Simulation summary

hydroxylated (101) face of α-cristobalite SiO2 with 4.9 OH nm⁻² present as single silanols, band of the symmetric C-H stretch of CH3 bonded to O (2 modes per cell) at the reacting site after the step O-H* + Si(nPr)(OMe)3 → O-Si(nPr)(OMe)2* + MeOH, 1.6 nm² per periodic cell by DFT (PBEsol) (remark: not checked against measurements; the product may have lower forms; rough, from few k-points) → infrared intensity (per cell, summed over both in-plane directions) 69 km/mol
otherwise H-covered Si(111), band of the bend of SiH bonded to three Si (2 modes per cell) at the reacting site after the step PH3(g) → PH2* + H* (at two neighbouring top atoms (bare Si and bare Si)), 1.2 nm² cell by r²SCAN+rVV10 (remark: not checked against measurements; this method's intensities are noisy on Si and Ge, and weak ones by twofold or more; the product may have lower forms) → infrared intensity (per cell, field normal to the surface) 0.0 km/mol
β-Si3N4(0001) with 6.0 NH2 and 6.0 NH per nm², band of the symmetric N-H stretch of hydrogen-bonded NH2 bonded to Si (one mode per cell) at the reacting site after the step N-H* + MoF6 → N-MoF5* + HF, 1.5 nm² cell by DFT (PBEsol) (remark: not checked against measurements; the product may have lower forms; rough, from few k-points) → infrared intensity (per cell, summed over both in-plane directions) 330 km/mol